We ran DD-PBE0 on a peroxide defect formed by hole self-trapping (charge state +2) in amorphous In-Ga-Zn-O (In:Ga:Zn = 5:1:3) (averaged over sites at the valence band maximum, Fermi level at the CBM, relative to the defect-free film) (remark: a learned potential made the glass; not checked against measurements, and a related check on crystals missed) and found that its formation energy of the defect in the +2 charge state is 3.17 eV.
When the reaction O2* → 2 O* on Ru(0001) precovered with 1.3 dmbd per nm² (1.59 nm² cell, dmbd: 2,3-dimethylbutadiene) is calculated with harmonic transition-state theory on optB88-vdW//rev-vdW-DF2 (remark: the same calculation in rev-vdW-DF2 missed its lab check on clean surfaces' barriers; an adsorbed state may be short-lived), the log10 of the forward rate coefficient in s⁻¹ at 200 °C is 13.0, the log10 of the forward rate coefficient in s⁻¹ at 300 °C is 13.1 and the log10 of the forward rate coefficient in s⁻¹ at 400 °C is 13.1.
We ran rev-vdW-DF2 on r2SCAN+rVV10 geometries on the reaction Si-O + HCl → Si-Cl + H-O of one molecule with one Si-O bond in glassy phosphosilicate network of composition Si32P4O74 with 0.125 P atoms per Si (one representative site, d(Si–O) = 1.63 Å, ∠Si–O–Si = 156°, attacked Si bound to 4 O, leaving O to 2 Si) (remark: the same calculation in r2SCAN+rVV10 missed its lab check on reaction energies; the glass is a bond-switching model) and found that its overall reaction energy from the free gas molecule and guest-free glass to the product (negative if downhill) is 0.89 eV.
We ran ωB97M(2)//PBE0-D3(BJ) on the gas-phase reaction MoO2Br2 + SiH4 → MoO2HBr + SiH3Br (remark: not checked against measurements) and found that its ΔH^‡ at 298 K for one step, referenced to isolated reactants is 112.1 kJ mol⁻¹.
When a Ga atom (with a share of the trapped electrons; neighbours O at 1.82, 1.86 and 1.90 Å; nearest metal In at 2.60 Å; 4.5 Å from the defect) at interstitial H (charge -1; as a hydroxyl; nearest metals Ga at 2.5 Å, In at 2.6 Å, In at 2.8 Å, In at 2.9 Å and In at 3.0 Å) in amorphous In-Ga oxide (In:Ga = 1:1) is calculated with DFT (r2SCAN) (remark: not checked against measurements; a learned potential made the glass; metals trap two of the electrons, and in HSE06 such forms are almost never as stable as charge +1; includes a lasting rearrangement of the glass; without the cell's charged background, about 0.2 eV higher per unit of positive charge; with the core hole its sign may differ), the initial-state chemical shift of the Ga 1s binding energy from its mean in the defect-free film is -0.25 eV and the Ga 1s binding energy shift in the initial-state approximation, relative to the same atom without the defect is -0.42 eV.
We ran r2SCAN+rVV10 + harmonic transition-state theory on rescaled rev-vdW-DF2 geometries and vibrations on outdiffusion of fluorine at the TaSi2(10-12) surface with Si termination (1.0 at./nm² of F, subsurface-to-surface migration between the most stable sites, starting depth up to 2.15 Å) (remark: not checked against measurements; a host atom moved far off its site) and found that its log₁₀ rate constant (s⁻¹) at 200 °C is 10.7, its log₁₀ rate constant (s⁻¹) at 300 °C is 11.0 and its log₁₀ rate constant (s⁻¹) at 400 °C is 11.3.
We ran hybrid DFT (HSE06) on an interstitial Cr atom in alpha-germanium selenide (Pnma, no. 62) (remark: a lower state may be missing; a further charge may be stable; this method missed its lab check) and found that its max. stable charge state q is 2 e and its lowest charge state that is stable is 0.00 e.
When Zn and Si co-doped wurtzite GaN (8.33% and 8.33% of cation sites, respectively) ((0001) film, in-plane biaxial strain +2%, a single quasi-random Ga40Zn4Si4N48 configuration) is calculated with DFT (r2SCAN) (remark: not checked against measurements), the c-axis longitudinal speed of sound under open-circuit conditions is 7.92 km/s.
We ran B2GP-PLYP-D3(BJ)//ωB97X-D3(BJ) on gaseous ScH(NHMe)2 (name: hydridobis(methylamido)scandium) (remark: not checked against measurements) and found that its vertical IE is 8.58 eV, its adiabatic ionization energy (rearranged cation) is 6.60 eV, its EA_ad is 0.23 eV and its VDE of the anion is 0.54 eV.
We ran RPBE on molybdenum (Im-3m, no. 229) (hydrostatic stress fixed at σh = 2 GPa, tensile) and found that its a-axis length is 3.184 Å. When Mo (bcc, Im-3m) at ambient pressure is measured, a = 3.147 Å (298 K).
We ran DFT (r2SCAN) on an O atom (bonded to 2 Ga and 1 Zn; 3.52 Å from the defect) at interstitial H (charge +1; as a hydroxyl; nearest metals Ga at 2.5 Å, Ga at 2.5 Å, Ga at 2.7 Å, Ga at 2.7 Å and Ga at 2.8 Å) in non-crystalline In–Ga–Zn oxide with [In]:[Ga]:[Zn] = 1:4:1 (remark: such values missed their lab check; a learned potential made the glass) and found that its ¹⁷O quadrupolar coupling constant C_Q is 5.61 MHz and its quadrupolar asymmetry is 0.35.
We ran r2SCAN+rVV10 on the reaction Si-Si + NH3 → Si-NH2 + H-Si of one molecule with one Si-Si bond in hydrogenated amorphous silicon (a-Si:H) containing 10% hydrogen (H12Si108 supercell) (attack on Si bonded to 4 Si at one representative 2.36 Å bond, displacing Si bonded to 4 Si at 88°, 102° and 111° to the breaking bond) (remark: a learned potential made the glass) and found that its calculated Γ-point band gap of the cell before the molecule is introduced is 1.17 eV and its calculated HOMO–LUMO gap of the reactant-complex cell at Γ is 1.14 eV.